Simulation summary

Task: estimate the rev-vdW-DF2 result for Sn_Mo–V_S complex in free-standing monolayer 2H-MoS<sub>2</sub> (remark: a lower bound, as the guest's own compounds aren't counted; not checked against measurements).
Answer: Mo-rich formation energy for charge state q = 0, with tin supplied from α-Sn 5.56 eV and S-rich formation energy for charge state q = 0, with tin supplied from α-Sn 4.23 eV

Task: estimate the r²SCAN+rVV10 result for N on S's site beside a vacancy of S in the same plane in free-standing monolayer 2H-WS2 (remark: a lower bound, as the guest's own compounds aren't counted; not checked against measurements).
Answer: formation energy in charge state 0, W-rich conditions, with N in equilibrium with N<sub>2</sub> gas 2.17 eV and formation energy in charge state 0, S-rich conditions, with N in equilibrium with N<sub>2</sub> gas 4.72 eV

Task: estimate the r²SCAN+rVV10 result for Cu_Se in free-standing monolayer 2H-WSe<sub>2</sub> (remark: a lower bound, as the guest's own compounds aren't counted; not checked against measurements).
Answer: neutral defect formation energy (W-rich, Cu from fcc Cu) 2.97 eV and neutral defect formation energy (Se-rich, Cu from fcc Cu) 3.78 eV